Calculated properties

With PET-OMat-S+D3(BJ) (machine-learned potential), we obtain for SbAs₃S₂Se₄ (Cm, monoclinic) (remark: doubtful: the cell and its end members may not have kept one structure) a mixing enthalpy with respect to R3̄m Sb₂SSe₂ and R3̄m As₂SSe₂ of 9.607 meV/atom.